Calculated properties

Q: What does HSE06 + SOC give for electrons in CaY2S4 (space group Pnma)?
A: The Seebeck coefficient at 600 K and a carrier concentration of 1e+18 cm⁻³ is -511 μV K⁻¹, the Seebeck coefficient at 600 K and a carrier concentration of 1e+19 cm⁻³ is -314 μV K⁻¹ and the Seebeck coefficient at 600 K and a carrier concentration of 1e+20 cm⁻³ is -136 μV K⁻¹.

Task: estimate the r2SCAN + SOC result for Cu4Al (space group P213) (remark: The undoped crystal's own electrons and holes change the coefficient by 10 μV/K or more up to 10²¹ per cm³ at 300 K, up to 10²¹ at 600 K and up to 10²¹ at 900 K, and the second set's often at heavier doping and lower temperature too. Those values hang on the overlap, and on giving electrons and holes the same relaxation time. r2SCAN can close a real gap. HSE06 gives these bands no gap).
Answer: undoped conductivity σ divided by scattering time τ at room temperature 310 ×10¹⁸ per Ω m s, undoped conductivity σ divided by scattering time τ at 600 K 310 ×10¹⁸ per Ω m s and undoped conductivity σ divided by scattering time τ at 900 K 320 ×10¹⁸ per Ω m s

Q: What does r2SCAN + SOC give for p-type transport in ZrLa2O5 (space group Pnma, no. 62)?
A: The Seebeck coefficient at 600 K and a carrier concentration of 1e+18 cm⁻³ is 763 μV K⁻¹, the Seebeck coefficient at 600 K and a carrier concentration of 1e+19 cm⁻³ is 565 μV K⁻¹, the Seebeck coefficient at 600 K and a carrier concentration of 1e+20 cm⁻³ is 367 μV K⁻¹ and the Seebeck coefficient at 600 K and a carrier concentration of 1e+21 cm⁻³ is 171 μV K⁻¹.

Task: estimate the DFT (r2SCAN) result for Cu3O2H2F4 (space group P21/c, no. 14).
Answer: Cu phonon band center 209 cm-1, O phonon band center 498 cm-1, H phonon band center 1684 cm-1 and F phonon band center 271 cm-1